Q: What does rev-vdW-DF2 give for Cl_{Se} (3-fold site) in Sb5Se8 [#216] (site fraction 1/32) (remark: doubtful: the cells may differ in a second way, such as a distortion that only some of them made, so their differences needn't come from the stated change)?
A: The density of states within about 0.4 eV of the Fermi level is 0.333 states/eV per atom.

Q: What does PBEsol give for In_{Al} in La-Ag-Al compound LaAg3Al2 [#191] (site fraction 1/12)?
A: The substitution energy is 0.3 eV.

Task: estimate the PBEsol result for the Cr-Ga-Sn compound Cr12Ga2Sn [#87].
Answer: energy of formation 0.0 eV per atom

Task: estimate the LDA result for LaYGaAl [F-43m].
Answer: density of states within about 0.4 eV of the Fermi level 0.554 states/eV per atom

Task: estimate the HSE06 result for the (110) facet of Nb-Cr-Fe compound Nb5Cr4Fe [#123] (6.5 Å thin film).
Answer: net moment 0.9 μB per atom

Task: estimate the optPBE-vdW result for the Ta-Mo compound TaMo3 [#71].
Answer: volume 16 Å³ per atom

Q: What does HSE06 give for magnesium lanthanum iridium silicide (MgLa2Ir4Si3) [#21]?
A: The density of states within about 0.4 eV of the Fermi level is 0.431 states/eV per atom.

Q: What does PBEsol give for Ba2AuO2F [R-3m]?
A: The shear modulus (Hill average) is 11.00 GPa, the Young's modulus (Hill average) is 30.63 GPa, the elastic constant C11 is 79.60 GPa, the elastic constant C12 is 56.73 GPa, the elastic constant C13 is 38.59 GPa and the elastic constant C33 is 43.14 GPa.

Task: estimate the PBEsol result for a (110)-oriented film of titanium molybdenum carbide (TiMoC) (~8 Å thick).
Answer: lattice constant a 5.966 Å, lattice constant b 8.507 Å, mean distance to the nearest neighbour 2.032 Å and height between the outermost atoms 5.933 Å

Task: estimate the HSE06 result for V substituting for Ga in Ti2GaC MAX phase [P63/mmc] (1 in 8) (remark: doubtful: it includes the strain energy of another functional's geometry).
Answer: substitution energy 1.8 eV

Q: What does HSE06 give for the (010) facet of Mo2P3As [#8] (7.9 Å thin film)?
A: The calculated band gap is 0.0 eV.

Q: What does SevenNet-l3i5 (machine-learned potential) give for Al_{Cd} (next to 2 S and 2 Se) in Cd5ZnS4Se2 [#25] (site fraction 1/20)?
A: The substitution energy is -0.9 eV.

Q: What does MACE-MPA-0 (machine-learned potential) give for neutral Y_{In} (site 3 of 3) in Y-Au-In compound Y2AuIn8 [#65] (33 atoms per supercell, pure elements as reference)?
A: The defect formation energy is -0.4 eV.

Task: estimate the PBEsol result for the Pt-Au compound PtAu [#65].
Answer: energy of formation 0.0 eV per atom

Q: What does PBEsol give for face-centered cubic palladium?
A: The density of states within about 0.4 eV of the Fermi level is 1.750 states/eV per atom.

Experimentally, Fe3Al (Fm-3m) has a band gap of 0 eV (metallic, no gap).
Q: What does r²SCAN give for L12 Fe3Al [Pm-3m]?
A: The calculated band gap is 0.0 eV.

Task: estimate the PBEsol result for Ti substituting for Sc in ScPt2Si2 [P4/nmm] (1 in 8).
Answer: substitution energy 1.1 eV

Q: What does PBEsol give for a neutral Bi-on-Al antisite (site 2 of 2) in LaBiAl2O6 [R3] (40-atom cell)?
A: The calculated widest gap near the Fermi level is 1.633 eV and the calculated gap between filled and empty levels is 1.633 eV.

Task: estimate the PET-MAD-S 1.6+D3(BJ) (machine-learned potential) result for InGaSSe [#31].
Answer: energy of formation -0.7 eV per atom

Experimentally, YCuO2 (phase not stated) has an optical gap of 3.5 eV.
Q: What does r²SCAN give for 2H-YCuO2 [#194]?
A: The calculated widest gap near the Fermi level is 2.993 eV and the calculated gap between filled and empty levels is 2.993 eV.

Q: What does HSEsol give for a (100)-oriented film of vanadium tantalum carbide (VTaC2) (≈13 Å thick, V → Nb substitution at the outermost V sites)?
A: The work function is 3.6 eV.

Task: estimate the HSE06 result for a neutral Zr vacancy (site 1 of 2) in ZrO2 [C2/m] (36-atom cell).
Answer: mean outward shift of the defect site's first shell of neighbours 0.043 Å and largest shift of a host atom 0.589 Å

Q: What does BEEF-vdW give for Sb substituting for Nb in NbPt2 [Immm] (1 in 9) (remark: doubtful: it includes the strain energy of another functional's geometry)?
A: The substitution energy is 2.0 eV.

Q: What does r2SCAN+D3(BJ)-ATM give for AgSnBi [I4mm]?
A: The volume is 25 Å³ per atom.